rutile TiO2 supercell (16 formula units) containing 1 interstitial Li plus 1 Al substituting for Ti, lowest in energy of the arrangements tried, relaxed to σij = 0, Cm space group, indexed on the ideal rutile cell with a ≤ b by r2SCAN+rVV10 (remark: not checked against measurements; the rutile cell can't hold a distortion that may lower it; undoped rutile TiO2 comes out much too soft; includes local shifts around the defects) => avg. Ti polar shift ∥ a 0.005 Å, mean polar off-centring of titanium along the b axis 0.005 Å, c component of the average Ti polar displacement 0.000 Å, ionic contribution to the polarization based on formal charges 1.4 μC cm⁻²
perovskite-type SrTiO3 in which calcium replaces 7 of the strontium atoms in 8 formula units, one quasi-random atomic arrangement, vanishing stress tensor, symmetry Pm, pseudo-cubic axes a, b, c from shortest to longest by DFT (LDA) (remark: not checked against measurements; functionals disagree on how polar it is; omits the quantum motion that keeps real SrTiO3 non-polar; includes local shifts around the defects) => avg. Ti polar shift ∥ a 0.000 Å, mean polar off-centring of titanium along the b axis 0.007 Å, c component of the average Ti polar displacement 0.015 Å
perovskite-type SrTiO3 in which barium replaces 1 of the strontium atoms in 4 formula units, (110) film at -2% biaxial strain, space group Pmm2, pseudocubic axes a ≤ b by r2SCAN+rVV10 (remark: not checked against measurements; functionals disagree on how polar it is; for one orientation of the dopants; its symmetry isn't settled; omits the quantum motion that keeps real SrTiO3 non-polar; includes local shifts around the defects) => avg. Ti polar shift ∥ a 0.066 Å, mean polar off-centring of titanium along the b axis 0.066 Å, c component of the average Ti polar displacement 0.000 Å
anatase TiO2 supercell of 8 formula units with 3 Ga and 3 Ta substituting for Ti, one SQS realization, zero-stress geometry, s.g. P1, axes in the parent anatase setting with a ≤ b by r2SCAN+rVV10 (remark: not checked against measurements; includes local shifts around the defects) => avg. Ti polar shift ∥ a 0.042 Å, mean polar off-centring of titanium along the b axis 0.068 Å, c component of the average Ti polar displacement 0.055 Å, ionic contribution to the polarization based on formal charges 8.1 μC cm⁻²
Hf-substituted rutile TiO2 (1 Hf_Ti per 8-f.u. cell), (110) film clamped to the lattice of IrO2, space group Imm2, the ideal rutile cell's axes a ≤ b by DFT-PBEsol (remark: not checked against measurements; functionals give different space groups; for one orientation of the dopants; undoped rutile TiO2 comes out much too soft; includes local shifts around the defects) => avg. Ti polar shift ∥ a 0.000 Å, mean polar off-centring of titanium along the b axis 0.000 Å, c component of the average Ti polar displacement 0.168 Å
rutile TiO2/ZrO2 (100) superlattice, 2 and 1 cation planes in turn, stress-free, space group Pnn2, the ideal rutile cell's axes by r2SCAN+rVV10 (remark: not checked against measurements; the rutile cell can't hold a distortion that may lower it; undoped rutile TiO2 comes out much too soft) => avg. Ti polar shift ∥ a 0.000 Å, mean polar off-centring of titanium along the b axis 0.000 Å, c component of the average Ti polar displacement 0.165 Å
rutile TiO2/HfO2 (100) superlattice, monoclinic Pc, 2:2 cation planes per period, zero-stress geometry, ideal rutile frame by r2SCAN+rVV10 (remark: not checked against measurements; undoped rutile TiO2 comes out much too soft) => avg. Ti polar shift ∥ a 0.000 Å, mean polar off-centring of titanium along the b axis 0.007 Å, c component of the average Ti polar displacement 0.199 Å
rutile TiO2 with 1 Sr for Ti and 2 F for O in 8 formula units, lowest arrangement found, stress-free, space group Imm2, the ideal rutile cell's axes a ≤ b by DFT-PBEsol (remark: not checked against measurements; undoped rutile TiO2 comes out much too soft; includes local shifts around the defects) => avg. Ti polar shift ∥ a 0.017 Å, mean polar off-centring of titanium along the b axis 0.017 Å, c component of the average Ti polar displacement 0.000 Å, ionic contribution to the polarization based on formal charges 4.7 μC cm⁻²
TiO2 in the rutile structure with Al on 2 of the Ti sites and 1 O site left vacant in 8 formula units, most stable candidate in the search, -2% biaxially strained (100) layer with P1 symmetry, rutile prototype axes by DFT-PBEsol (remark: not checked against measurements; undoped rutile TiO2 comes out much too soft; includes local shifts around the defects) => avg. Ti polar shift ∥ a 0.042 Å, mean polar off-centring of titanium along the b axis 0.035 Å, c component of the average Ti polar displacement 0.037 Å, ionic contribution to the polarization based on formal charges 12.2 μC cm⁻²
TiO2 in the rutile structure with Nd on 2 of the Ti sites and 1 O site left vacant in 8 formula units, stress-free P1 cell, most stable atomic arrangement found, axes from the ideal rutile unit cell (a ≤ b) by DFT (LDA) (remark: not checked against measurements; the rutile cell is partly reconstructed; undoped rutile TiO2 comes out much too soft; includes local shifts around the defects) => avg. Ti polar shift ∥ a 0.044 Å, mean polar off-centring of titanium along the b axis 0.030 Å, c component of the average Ti polar displacement 0.019 Å, ionic contribution to the polarization based on formal charges 5.9 μC cm⁻²
anatase TiO2:Dy,H (1 Dy replacing Ti, 1 interstitial H, 8-formula-unit cell), minimum-energy configuration among those examined, symmetry P1, at zero applied stress, ideal anatase axes ordered a ≤ b by DFT (LDA) (remark: not checked against measurements; includes local shifts around the defects) => avg. Ti polar shift ∥ a 0.020 Å, mean polar off-centring of titanium along the b axis 0.034 Å, c component of the average Ti polar displacement 0.045 Å
rutile TiO2, (101) film at +2% biaxial strain, space group P1, the ideal rutile cell's axes by DFT (LDA) (remark: not checked against measurements; its symmetry isn't settled; undoped rutile TiO2 comes out much too soft) => avg. Ti polar shift ∥ a 0.000 Å, mean polar off-centring of titanium along the b axis 0.000 Å, c component of the average Ti polar displacement 0.000 Å, ionic contribution to the polarization based on formal charges 0.1 μC cm⁻²
rutile TiO2 supercell (8 formula units) containing 1 interstitial H plus 1 Nd substituting for Ti, stress-free P1 cell, most stable atomic arrangement found, axes from the ideal rutile unit cell (a ≤ b) by DFT-PBEsol (remark: not checked against measurements; the rutile cell is partly reconstructed; undoped rutile TiO2 comes out much too soft; includes local shifts around the defects) => avg. Ti polar shift ∥ a 0.096 Å, mean polar off-centring of titanium along the b axis 0.084 Å, c component of the average Ti polar displacement 0.001 Å
perovskite SrTiO3 with 4 Ca for Sr in 8 formula units, one quasi-random cell, (001) film at -1% biaxial strain, space group Pm, pseudocubic axes a ≤ b by DFT-PBEsol (remark: not checked against measurements; the perovskite cell's tilts and polarity may come from its cation order; for one orientation of the dopants; omits the quantum motion that keeps real SrTiO3 non-polar; includes local shifts around the defects) => avg. Ti polar shift ∥ a 0.000 Å, mean polar off-centring of titanium along the b axis 0.009 Å, c component of the average Ti polar displacement 0.115 Å
(001) SrTiO3/SrSnO3 perovskite SL, alternating slabs 1 and 1 cation planes thick, cell and ions relaxed without stress, sp. gr. P1, pseudocubic axes ordered a ≤ b by DFT-PBEsol (remark: not checked against measurements; functionals disagree on how polar it is; its symmetry isn't settled; omits the quantum motion that keeps real SrTiO3 non-polar) => avg. Ti polar shift ∥ a 0.075 Å, mean polar off-centring of titanium along the b axis 0.067 Å, c component of the average Ti polar displacement 0.003 Å
Ce-alloyed anatase TiO2 with 4 Ce on the Ti sublattice per 8 formula units, one SQS realization, zero-stress geometry, s.g. P21, axes in the parent anatase setting with a ≤ b by DFT-PBEsol (remark: not checked against measurements; the anatase cell is probably only metastable; the anatase cell is partly reconstructed; functionals disagree on how polar it is; includes local shifts around the defects) => avg. Ti polar shift ∥ a 0.109 Å, mean polar off-centring of titanium along the b axis 0.109 Å, c component of the average Ti polar displacement 0.000 Å, ionic contribution to the polarization based on formal charges 8.3 μC cm⁻²
perovskite SrTiO3 with 2 Ga substituting for Ti and 1 O vacancy per 4 formula units, lowest arrangement found, stress-free, space group Amm2, pseudocubic axes a ≤ b ≤ c by r2SCAN+rVV10 (remark: not checked against measurements; omits the quantum motion that keeps real SrTiO3 non-polar; includes local shifts around the defects) => avg. Ti polar shift ∥ a 0.000 Å, mean polar off-centring of titanium along the b axis 0.000 Å, c component of the average Ti polar displacement 0.064 Å, ionic contribution to the polarization based on formal charges 5.4 μC cm⁻²
B-doped, O-deficient anatase TiO2 (2 B_Ti + 1 V_O in 12 f.u.), minimum-energy configuration among those examined, symmetry P1, at zero applied stress, ideal anatase axes ordered a ≤ b by r2SCAN+rVV10 (remark: not checked against measurements; an anion lies between two sites, so this means little; includes local shifts around the defects) => avg. Ti polar shift ∥ a 0.010 Å, mean polar off-centring of titanium along the b axis 0.011 Å, c component of the average Ti polar displacement 0.045 Å, ionic contribution to the polarization based on formal charges 27.3 μC cm⁻²
rutile TiO2, (100) film strained 50% of the way to the lattice of RuO2, space group Pnn2, the ideal rutile cell's axes by DFT (LDA) (remark: not checked against measurements; functionals disagree on how polar it is; undoped rutile TiO2 comes out much too soft) => avg. Ti polar shift ∥ a 0.000 Å, mean polar off-centring of titanium along the b axis 0.000 Å, c component of the average Ti polar displacement 0.043 Å
anatase TiO2:Ca,H (1 Ca replacing Ti, 2 interstitial H, 16-formula-unit cell), minimum-energy configuration among those examined, symmetry C2, at zero applied stress, ideal anatase axes ordered a ≤ b by DFT (LDA) (remark: not checked against measurements; includes local shifts around the defects) => avg. Ti polar shift ∥ a 0.005 Å, mean polar off-centring of titanium along the b axis 0.005 Å, c component of the average Ti polar displacement 0.000 Å, ionic contribution to the polarization based on formal charges 0.9 μC cm⁻²
(001) SrTiO3/BaTiO3 perovskite SL, 1 and 1 cation planes in turn, stress-free, space group Cm, pseudocubic axes a ≤ b by DFT-PBEsol (remark: not checked against measurements; omits the quantum motion that keeps real SrTiO3 non-polar) => avg. Ti polar shift ∥ a 0.080 Å, mean polar off-centring of titanium along the b axis 0.080 Å, c component of the average Ti polar displacement 0.070 Å
perovskite-type SrTiO3 in which zirconium replaces 1 of the titanium atoms in 4 formula units, pseudomorphic (001) film on LaNiO3, P4 phase, pseudocubic frame with a ≤ b by DFT-PBEsol (remark: not checked against measurements; for one orientation of the dopants; omits the quantum motion that keeps real SrTiO3 non-polar; includes local shifts around the defects) => avg. Ti polar shift ∥ a 0.000 Å, mean polar off-centring of titanium along the b axis 0.000 Å, c component of the average Ti polar displacement 0.143 Å
Ruddlesden-Popper Sr5Ti4O13, (001) film clamped to the lattice of SrMoO3, space group Cmc21, the ideal Ruddlesden-Popper cell's axes a ≤ b by r2SCAN+rVV10 (remark: not checked against measurements) => avg. Ti polar shift ∥ a 0.083 Å, mean polar off-centring of titanium along the b axis 0.083 Å, c component of the average Ti polar displacement 0.000 Å
(Al, F) co-doped rutile TiO2 with 1 Al replacing Ti and 1 F replacing O in 8 formula units, lowest-energy config. found, fully strained (101) epi film on RuO2, SG P1, ideal rutile a, b, c axes by DFT (LDA) (remark: not checked against measurements; for one orientation of the dopants; undoped rutile TiO2 comes out much too soft; includes local shifts around the defects) => avg. Ti polar shift ∥ a 0.006 Å, mean polar off-centring of titanium along the b axis 0.008 Å, c component of the average Ti polar displacement 0.049 Å, ionic contribution to the polarization based on formal charges 8.5 μC cm⁻²